Calculated properties

Task: estimate the PBEsol result for Al transport along the Σ11 (113)/[1-10] symmetric tilt grain boundary in face-centred cubic Rh (remark: the same calculation in r2SCAN missed its lab check).
Answer: segregation energy relative to the most stable site in bulk Rh (negative = favourable) -0.13 eV

Q: What does RPBE on rescaled r²SCAN geometries give for cleavage through a sheet of Li on Ir sites in the (111) plane of Ir in Fm-3m, no. 225 (Li coverage 3.91 atoms nm⁻² or 1 per 4 primitive 1×1 cells, no net cell charge, cleavage through a 2.22 Å interlayer gap) (remark: not checked against measurements)?
A: The change in rigid work of separation per Li atom relative to the pure crystal is 0.13 eV, the maximum traction under rigid separation (estimated at the r2SCAN peak-traction opening) is 35.4 GPa and the relative change in cohesive strength vs. the pure crystal (estimated at the r2SCAN peak-stress separation) is -5.1 %.